Simulation summary

| Formula | Symmetry | Case | Theory | Remark | Result |
|---|---|---|---|---|---|
| CuTaO3 | R-3c | temperature: 300 | Boltzmann equation in the hybrid HSE06 | - | mean lattice thermal conductivity in HSE06 at 300 K 5.48 W/(m K); lattice thermal conductivity in its worst direction at 300 K by the Boltzmann equation in HSE06 5.13 W/(m K); ratio of the best direction's lattice thermal conductivity to the worst's at 300 K by the Boltzmann equation in HSE06 1.21; mean width of the phonons, as a share of their frequency, in HSE06 at 300 K 4.3 %; share of the lattice thermal conductivity that is tunnelling between modes at 300 K by the Boltzmann equation in HSE06 11.20 % |
| K4ZnMnV4O14 | P-4 | temperature: 300 | Boltzmann equation in the hybrid HSE06 | without scattering by spins | mean lattice thermal conductivity in HSE06 at 300 K 0.77 W/(m K); lattice thermal conductivity in its worst direction at 300 K by the Boltzmann equation in HSE06 0.47 W/(m K); ratio of the best direction's lattice thermal conductivity to the worst's at 300 K by the Boltzmann equation in HSE06 1.97 |